| crystal | symmetry | system | theory | remark | result |
|---|---|---|---|---|---|
| amorphous InGaZnO4 of low density (5.24 g/cm³) | - | O atom (bonded to 3 Ga and 1 Zn; to 2 Ga and 1 Zn without the defect; 2.71 Å from the defect) at an O vacancy with one H 2.6 Å away (charge -1; as H on metal; the missing O was bonded to 2 In and 2 Zn; the metals nearest to the vacant site are In at 1.6 Å, In at 2.0 Å, Zn at 2.2 Å, Zn at 2.3 Å and Ga at 3.4 Å) | r2SCAN | such values missed their lab check; a learned potential made the glass; metals trap two of the electrons, and in HSE06 such forms are almost never as stable as charge +1 | ¹⁷O NMR quadrupolar coupling parameter C_Q 3.43 MHz; quadrupole asymmetry parameter η 0.79 |
| Ir | Fm-3m | cleavage through a sheet of Al on Ir sites in the (111) plane, 3.91 Al per nm² or 1 per 4 primitive cells of the plane, neutral cell, cut between atomic planes 2.22 Å apart | RPBE on rescaled r2SCAN geometries | not checked against measurements | relaxed work of separation W$_{sep}$ (both surfaces combined) 4.15 J/m^2 |
| hydroxylated m-HfO$_2$($\bar{1}$11) with 2.3 terminal and 2.3 bridging OH groups per nm² | - | band of the O-H stretch of OH bonded to Hf and Mo (one mode per cell) at the reacting site after the step O-MoF5* + H2O → O-MoF4(OH)* + HF (earlier: MoF6 binds at O-H and loses F as HF), supercell cross-section 1.3 nm² | rev-vdW-DF2 | other bonds also changed, which the equation doesn't show; the product may have lower forms | d$_{avg}$ of the bonds involved in the stretching mode 0.975 Å |
| cell of 16 CaO formula units in the NaCl structure with 1 Zn substituting for Ca | - | stress-free, space group Im-3m | PBEsol | not checked against measurements; functionals give different space groups | frequency of the lowest optical mode at Γ in the 32-atom cell without LO-TO splitting 27 1/cm; highest optic-mode wavenumber at the Brillouin-zone centre (cell of 32 atoms, LO–TO splitting omitted) 474 1/cm |
| free-standing Al$_2$O$_3$($\bar{2}$01) (θ parent phase, C2/m, thickness of 6 cation layers) | - | Miller indices referred to a 11.8 × 2.9 × 5.6 Å cell, 2×1 surface cell, 2 H$_2$O adsorbed per 41 Å² cell on each surface | one-shot HSE06 on r2SCAN+rVV10 orbitals and geometries | not checked against measurements; sensitive to the arrangement of H; the k-mesh can miss a band edge | mean IE of the two faces 8.32 eV; depth of the conduction band minimum below the vacuum level, averaged over both faces 2.38 eV; theoretical band gap (counting any surface states) 5.9 eV |
| Bi-doped GaN (P63mc, 6.25% of N sites substituted, 2.7×10²¹ cm⁻³) | - | regularly spaced neutral dopants, constrained to the pristine r2SCAN cell, no SO coupling | r2SCAN | not checked against measurements; the doped cell is a semimetal | theoretical mean energy of the second-lowest Bi p level in the gap (above the valence band edge) 1.98 eV; theoretical bottom of the second-lowest Bi p level in the gap (above the valence band edge) 1.72 eV; theoretical top of the second-lowest Bi p level in the gap (above the valence band edge) 2.23 eV; filling of the second-lowest Bi p level in the gap 100 %; share on Bi of the second-lowest Bi p level in the gap 37 % |
| rutile tin(IV) oxide | - | Co on the Sn site (CoSn), μ$_{tot}$(q = 0) = 1 μB, μ$_{tot}$(q = -1) = 2 μB, q = -1 in a metastable atomic configuration | r2SCAN | a lower electronic state was found; this method missed its lab check | charge-state transition level (0/-) referenced to the VBM 1.43 eV; charge-state transition level (0/-) under the CBM 0.35 eV |
| α-cristobalite SiO$_2$ (101) with silanol number α$_{OH}$ = 4.9 nm⁻² (single silanols) | - | C atom (in C3H9O4Si; bonded to 2 H, O and C) of the adsorbed product of the step O-SiHMe(OEt)* + O3 → O-SiMe(OEt)(OOOH)* (earlier: SiHMe(OEt)2 binds at O-H and loses OEt as EtOH), adsorbate coverage of 0.61 per nm² | r2SCAN ΔSCF on r2SCAN+rVV10 geometries | its lab check passed, but had no case like this; the product may have lower forms | binding energy E$_b$ of the carbon 1s level with respect to the vacuum level of the surface without adsorbates (calibrated to one measured line) 292.42 eV |
| reaction AlCl3* → AlCl2* + Cl* on Al/Sc-terminated Al3Sc(111) precovered with 2.5 (MeCp) per nm² | - | cell cross-section 2.03 nm^2 | r2SCAN+rVV10//rev-vdW-DF2 | the same calculation in rev-vdW-DF2 missed its lab check on clean surfaces' barriers; the saddle has no imaginary mode on a rigid slab; the surface itself rearranges; the layer rearranges into a higher form than its reference, and a lower one may exist; may include a further rebuilding of the surface; the clean surface's cell may differ in width | ΔΔE_TS (covered − clean, each vs. gas phase) 0.28 eV |
| bixbyite yttrium(III) oxide | - | Zr on the Y site (ZrY), on Y bonded to 6 O at 2.28 Å on average, magnetization 0 μB per cell at charge +1 and 1 μB per cell at charge 0, not the lowest-energy form at charge +1 | DD-r2SCAN | such values missed their lab check | structural relaxation energy of the q = +1 state from the atomic positions of the q = 0 state 1.29 eV; Huang–Rhys factor on the q = +1 potential energy surface, starting from the q = 0 structure 29; effective phonon energy at charge +1, +1/0 configuration coordinate 41 meV; effective phonon energy at charge 0, +1/0 configuration coordinate 39 meV |
| 4H-SiC | P63mc | O on C's site next to Sc on Si's site, 4H polytype, charge 0, spin 1/2, on the hexagonal site of C and the quasi-cubic site of Si, about C1 symmetry, nucleus: O with 2 Si at 1.73 Å and 1 Sc at 2.05 Å, part of the defect, 2.54 Å from the atom with the most spin | r2SCAN on HSE06 geometries | in a test radical the isotropic part was over 25% off the all-electron value | ¹⁷O isotropic hyperfine coupling constant -110 MHz; ¹⁷O dipolar hyperfine coupling T (A∥ = a$_{iso}$ + 2T) -11.5 MHz |
| monoclinic ZrO$_2$($\bar{1}$11) with a hydroxylated surface: terminal OH 2.3 nm⁻², bridging OH 2.3 nm⁻², H$_2$O 2.3 nm⁻² | - | reaction O-H* + InMe3 → O-InMe2* + CH4 (first ligand exchange), periodic surface cell, 1.33 nm² | rev-vdW-DF2//r2SCAN+rVV10 | not checked against measurements | net reaction energy including product desorption, from separated reactants to separated products -1.98 eV; ΔE$_{rxn}$ from the separated reactants to the adsorbed products, prior to desorption -2.14 eV; energy needed to release the adsorbed product into the gas phase 0.16 eV |
| amorphous GaZnO_x (Ga/Zn = 1/1) | - | O atom (bonded to 2 Ga and 1 Zn; 3.18 Å from the defect) at interstitial H (charge +1; as a hydroxyl; nearest metals Ga at 2.4 Å, Zn at 2.5 Å, Ga at 2.6 Å, Zn at 3.1 Å and Zn at 3.1 Å) | r2SCAN | not checked against measurements; a learned potential made the glass; includes a lasting rearrangement of the glass; without the cell's charged background, about 0.2 eV higher per unit of positive charge; with the core hole its sign may differ | initial-state chemical shift of the O 1s binding energy from its mean in the defect-free film 0.20 eV; change in the atom's initial-state O 1s binding energy on introducing the defect 0.28 eV |
| Rh | Fm-3m | cleavage through a sheet of Ru on Rh sites in the (111) plane, 4.0 Ru per nm² or 1 per 4 primitive cells of the plane, neutral cell, cut between atomic planes 2.19 Å apart | RPBE on rescaled r2SCAN geometries | not checked against measurements; may be of another magnetic state | relaxed work of separation W$_{sep}$ (both surfaces combined) 3.82 J/m^2 |
| HNMe2 adsorbed on bare Si(111), with adatoms and rest atoms (2×2) | - | adsorbed as the whole molecule, 0.65 per square nanometre | HSE06-D3//r2SCAN+rVV10 | the same calculation in r2SCAN+rVV10 missed its lab check | ΔE$_{ads}$ (negative means binding) -1.46 eV |
| H$_2$(ad) → 2 H(ad) on the Me-amd-precovered Ru(0001) surface, 3.1 Me-amd per nm² | - | 1.59 nm² cell, Me-amd: N,N'-dimethylacetamidinate | RPBE//rev-vdW-DF2 | no saddle was found on the path; the clean surface's cell may differ in width; the top lies below the separated reactants or products | highest energy along the proposed pathway minus the clean-surface value, both relative to the gas phase 0.28 eV |
| hexagonal La2O3 | P-3m1 | interstitial H, charge -1, D3d symmetry, local vibrational mode: the highest of 3, 2-fold degenerate | RPBE at r2SCAN's lattice | - | harmonic frequency calculated in the 70-atom host supercell with one k-point 969 1/cm |
| gallium mononitride | P6$_3$mc, No. 186 | Sn on Ga's site at the threading edge (a-type) dislocation, Burgers vector 1/3⟨11-20⟩, line along [0001], glide plane (1-100), core structure: 8 ring, one defect per 10.4 Å of line | r2SCAN | this method missed its lab check in Si; the clean core has a lower form, which was corrected for | defect–dislocation interaction energy, attraction counted as positive, Fermi energy 0.5 eV above the valence band edge 1.22 eV; defect–dislocation interaction energy, attraction counted as positive, Fermi energy 2.03 eV above the valence band edge 2.45 eV |
| hydroxylated β-Ga2O3(010), with 5.8 terminal OH and 5.8 bridging OH per nm² | - | reaction O-H* + O-GaCl2* → (O)2GaCl* + HCl (later ligand exchange; following O-H* + GaCl3 → O-GaCl2* + HCl; the grafted Ga is bonded to one O and two OH of the surface), 1.37 nm² cell | transition-state theory on RPBE//r2SCAN+rVV10 | r2SCAN+rVV10 missed its lab check on barriers; a lower path may exist; the saddle may be that of another motion | base-10 logarithm of the barrier-crossing rate constant in s⁻¹ at 100 °C -0.4; base-10 logarithm of the barrier-crossing rate constant in s⁻¹ at 200 °C 2.6; base-10 logarithm of the barrier-crossing rate constant in s⁻¹ at 300 °C 4.5; base-10 logarithm of the barrier-crossing rate constant in s⁻¹ at 400 °C 5.9 |
| reaction Ni(iPr-amd)2* → Ni(iPr-amd)* + iPr-amd* on Al/Ni-terminated NiAl(110) precovered with 2.4 CH3 per nm² | - | 1.64 nm² cell, iPr-amd: N,N'-diisopropylacetamidinate | harmonic transition-state theory on r2SCAN+rVV10//rev-vdW-DF2 | the same calculation in rev-vdW-DF2 missed its lab check on clean surfaces' barriers; any barrier to entering the layer is left out; only an estimate, as no saddle converged; may be too fast, as any rise to the separated fragments isn't counted | log10(reaction probability per collision from the gas) at 300 °C, site blocking by the layer ignored 0.0 |
| amorphous Ga-Zn oxide (Ga:Zn = 1:5) | - | O atom (bonded to 1 Ga and 3 Zn; 3.23 Å from the defect) at an O vacancy (charge +2; the missing O was bonded to 4 Zn; nearest metals Zn at 1.6 Å, Zn at 1.9 Å, Zn at 2.2 Å, Zn at 2.5 Å and Zn at 3.1 Å) | r2SCAN | not checked against measurements; a learned potential made the glass; includes a lasting rearrangement of the glass; without the cell's charged background, about 0.2 eV higher per unit of positive charge; with the core hole its sign may differ | initial-state chemical shift of the O 1s binding energy from its mean in the defect-free film 0.42 eV; change in the atom's initial-state O 1s binding energy on introducing the defect 0.14 eV |
| tantalum(III) nitride | P$\bar{6}$m2, No. 187 | free-standing 0.72 nm thick (0001) film, 5 atomic planes, Ta termination on each side, ordered F adsorption on the top surface at 6.7 atoms nm⁻², [1$\bar{1}$00] transport at 300 K | PBEsol on rescaled r2SCAN geometries | not checked against measurements; functionals differ widely on its moments | G$_{ball}$/W 4.62 G₀/nm; ballistic conductance per unit cross-sectional area 0.498 ×10¹⁵ S/m²; per-area ballistic conductance ratio (G/A)/(G/A)_bulk 10.7; σ/σ$_{bulk}$ (same constant τ) 9.75; fraction of the adsorbate-free film's ballistic conductance along the same lattice direction 0.565 |
| an O vacancy in amorphous In-W oxide (In:W = 14:1) | - | mean over sites | r2SCAN | a learned potential made the glass; probably too shallow; leaves out levels buried in the valence band, so may be too shallow; some of its traps are shallow in r2SCAN, and may ionise in a larger cell | E$_d$ − E$_C$ (filled KS defect level), q = 0 -0.41 eV |
| a-InGaZnO (In:Ga:Zn = 1:1:2) | - | O atom (bonded to 2 Ga and 1 Zn; 2.49 Å from the defect) at an O vacancy with one H 3.1 Å away (charge -1; as H on metal; the missing O was bonded to 2 Ga and 1 Zn; the metals nearest to the vacant site are In at 1.8 Å, Zn at 2.1 Å, Ga at 2.7 Å, In at 3.0 Å and Ga at 3.1 Å) | HSE06 on r2SCAN geometries | such values missed their lab check; a learned potential made the glass; it may ionize in a larger cell; metals trap two of the electrons, and in HSE06 such forms are almost never as stable as charge +1 | ¹⁷O NMR quadrupolar coupling parameter C_Q 6.20 MHz |
| substitutional P–V_Al pair diffusion along the Σ3 (112)[1$\bar{1}$0] symmetric tilt grain boundary in CsCl-type RhAl | - | - | r2SCAN | not checked against measurements | energy change on moving the defect from bulk RhAl to the boundary (negative if energetically favourable) -0.48 eV |
| a-InGaZnO (In:Ga:Zn = 2:1:1) | - | O atom (bonded to 2 In and 1 Ga; 3.75 Å from the defect) at an O vacancy holding one H (charge -1; as H on metal; the missing O was bonded to 2 In and 1 Ga; nearest metals In at 2.0 Å, In at 2.1 Å, Ga at 2.1 Å, Zn at 2.7 Å and Zn at 3.2 Å) | LAK on r2SCAN geometries | such values missed their lab check; a learned potential made the glass; it may ionize in a larger cell; metals trap two of the electrons, and in HSE06 such forms are almost never as stable as charge +1 | ¹⁷O NMR quadrupolar coupling parameter C_Q 4.63 MHz |
| germanium | - | vacancy neighboring a substitutional In dopant (VGe–InGe), at the measured lattice, charge -2, spin 1/2, about C2h symmetry, nucleus: Ge with 4 Ge at 2.44 to 2.45 Å, 4.13 Å from the atom with the most spin, mean of 4 alike, the lower in isotropic coupling's size of 2 such | DD-PBE0 on HSE06 geometries | probably depends on the cell's size; sensitive to the k-mesh | Voronoi spin population of the atom 0.019 electrons |
| gaseous W(CO)4(PMe3) | - | name: tetracarbonyl(trimethylphosphine)tungsten | ωB97M-V without VV10//ωB97X-D3(BJ) | - | total dipole moment 6.61 D |
| MoSi2 | I4/mmm | antisite disorder, long-range order parameter 0.90, where 1 is ordered and 0 random, begun with parallel moments | PBEsol | relaxed without spin | electronic density of states at the Fermi energy, N(E$_F$) 0.24 states/(eV atom); energy per atom relative to the perfect crystal 0.156 eV/atom |
| a-InGaZnO (In:Ga:Zn = 2:3:1) | - | Zn atom (bonded to 5 O; 3.92 Å from the defect) at an O vacancy with one H 6.0 Å away (charge -1; as H on metal; the missing O was bonded to 1 In and 2 Ga; the metals nearest to the vacant site are In at 2.0 Å, Zn at 2.3 Å, Ga at 2.5 Å, Ga at 3.0 Å and In at 3.1 Å) | r2SCAN | not checked against measurements; a learned potential made the glass; it may ionize in a larger cell; metals trap two of the electrons, and in HSE06 such forms are almost never as stable as charge +1; without the cell's charged background, about 0.2 eV higher per unit of positive charge; with the core hole its sign may differ | initial-state chemical shift of the Zn 1s binding energy from its mean in the defect-free film 0.10 eV; change in the atom's initial-state Zn 1s binding energy on introducing the defect -0.02 eV |
| 3C-SiC (F-43m) with Se on 6.25% of the C sites (3.0×10²¹ cm⁻³) | - | periodic array of neutral dopants, at the undoped r2SCAN lattice, no spin-orbit coupling | LAK on r2SCAN geometries | the same calculation in HSE06 missed its lab check | electron optical mass (pristine host, rigid-band model, same carrier concentration) 0.470 m0; bare plasma energy for the same number of electrons in the rigid bands of the undoped host 4.21 eV |
| zinc-blende SiGe | - | interstitial vanadium atom, an ordered alloy, charge +1, spin 2, about Td symmetry, nucleus: Si with 4 Ge at 2.40 Å, 4.62 Å from the atom with the most spin, mean of 12 alike | PBEsol on HSE06 geometries | the ground state is unsure; not a gapped ground state in this method | Voronoi spin population of the atom 0.008 electrons |